Calculated properties

V3Ir (Fm-3m), (110) surface, 10.5 Å film by vdW-DF-cx (remark: doubtful: it includes the strain energy of another functional's geometry) → surface energy σ 3.23 J/m^2
Zn₂Ru₂YC (P4/mmm, No. 123) by PBEsol → elastic constant C33 240.9 GPa, elastic constant C44 64.64 GPa, Hill-averaged Poisson ratio 0.281
calcium orthostannate (Pbam, No. 55), Mn_Ca, 1 in every 8 substituted by r2SCAN+rVV10 → net magnetic moment of the simulation cell (spin only) 5 μ_B, maximum atom-resolved spin moment 4.431 μ_B
WTaSe₃Te (P3m1, No. 156), Bi_Ta (next to 3 Se and 3 Te), 1 in every 8 substituted by r2SCAN+rVV10 (remark: doubtful: the cells may differ in a second way, such as a distortion that only some of them made, so their differences needn't come from the stated change) → average DOS within approximately ±0.4 eV of the Fermi level 0.316 states/eV per atom
antiperovskite ZnFe₃C, neutral V_Zn, 35-atom host supercell by r2SCAN → mean radial shift ⟨Δr⟩ of the defect's first neighbours (negative if inward) 0.047 Å, largest displacement of a host atom 0.118 Å
Sn₃PdLa₄ (Pmm2, No. 25), neutral Sn_La (next to 2 La, 2 Pd and 5 Sn), 32-atom host supercell by PBEsol → average DOS within approximately ±0.4 eV of the Fermi level 0.909 states/eV per atom
B2 potassium fluoride, (110) slab, t_film = 11.2 Å by LAK → conduction band minimum below the vacuum level 0.39 eV
ScPdNiSi3 (C2/m), In substituting for Pd, 1 in 8 by MACE-MPA-0 (machine-learned potential) → substitution energy E_sub 1.69 eV
HoSI (Pmmn, No. 59) by rVV10 → mean atomic volume 33.7 Å³ per atom
ordered YGa₀.₂Al₀.₈ (P4/mmm, No. 123), (110) slab, t_film = 10.1 Å by HSE06 → calculated E_gap 0.00 eV
Sc4Ga3Ge (Pmm2), neutral Sc vacancy (next to 6 Ga and 1 Ge), 32-atom cell by LDA → average DOS within approximately ±0.4 eV of the Fermi level 0.757 states/eV per atom
ordered Ga₀.₂₅In₀.₇₅Sb₀.₂₅P₀.₅As₀.₂₅ (Cm, No. 8) by MACE-MPA-0+D3(BJ) (machine-learned potential) → bulk modulus K 61 GPa
Cu₃Ni₂Pt (P3m1, No. 156), (11-20) slab, t_film = 5.2 Å by r2SCAN → average DOS within approximately ±0.2 eV of the Fermi level 0.628 states/eV per atom, spin polarization near the Fermi level -35.82 %, maximum atom-resolved spin moment 1.098 μ_B
Ba4Au3 (R-3m), (10-11) surface, 9.4 Å film by PBEsol → calculated E_gap 0.00 eV
ordered Mn₂IrRh₂PtAl₁.₅Ga₀.₅ (Fmm2, No. 42) by PBEsol+DMFT → long-time d-shell moment in the paramagnet (maximum over sites) 3.893 μ_B, largest instantaneous d-shell magnetic moment 4.005 μ_B
AlAg₃Au₄ (P4/mmm, No. 123), neutral V_Au (12-fold site), pure-element reservoirs, 32-atom supercell by PET-OMat-S (machine-learned potential) → E_f 0.72 eV
BiInO₄ (P2/c, No. 13), neutral In_Bi, pure-element reservoirs, 24-atom supercell by PBEsol → E_f 1.60 eV
BiZr₂Sc (Cmcm, No. 63), (001) slab, t_film = 8.5 Å by HSE06 → work function Φ 3.66 eV
InAg₈ (I4/mmm, No. 139), (100) slab, t_film = 17.3 Å by HSE06 → work function Φ 4.03 eV
Al₁₀Co₄TiTa (C2/m, No. 12) by HSE06 → calculated E_gap 0.00 eV
Pt₆IrFe (I4/mmm, No. 139), (100) slab, t_film = 7.7 Å by PBEsol → magnetic moment 0.53 μB/atom
V₂Se₃ (C2/m, No. 12), nanosheet, 1-layer slab by r2SCAN+D3(BJ) (remark: doubtful: the smearing may have much effect on the result) → work function Φ 5.11 eV
BaCo3NiO8 (R-3m), Rh substituting for Ni, 1 in 4 by EV93 → net magnetic moment of the simulation cell (spin only) 5.007 μ_B, maximum atom-resolved spin moment 0.350 μ_B
chalcopyrite CuAlS2 (I-42d), Sn substituting for Cu, 1 in 10 by LDA (remark: doubtful: it includes the strain energy of another functional's geometry) → substitution energy E_sub 3.48 eV